Calculated properties

SrAs2O6 [P63/mcm, hexagonal] / r2SCAN meta-GGA / mass density 4.94 g/cm³ / energy relative to the most stable decomposition products -94 meV atom⁻¹ / E_coh per atom 4.67 eV atom⁻¹
SbAs3Te6 [P21/m], no spin / r2SCAN+rVV10 / mass density 5.90 g/cm³ / E_coh per atom 2.71 eV atom⁻¹
In2BiTe [P4/mmm] / r2SCAN+rVV10 / mass density 7.89 g/cm³ / energy relative to the most stable decomposition products 32 meV atom⁻¹ / E_coh per atom 2.79 eV atom⁻¹ / DOS(EF) 0.36 per eV per atom
Hf2PtCu [P21/m] / r2SCAN meta-GGA / mass density 14.33 g/cm³ / energy relative to the most stable decomposition products 3 meV atom⁻¹ / E_coh per atom 6.27 eV atom⁻¹ / DOS(EF) 0.57 per eV per atom